Calculated properties

Formula, Space group, System, Theory, Substitution energy [eV]
L12 SnPt3, "Pm-3m, #221", "Ni_Sn center, sublattice concentration 1/8", DFT-PBEsol, 1.87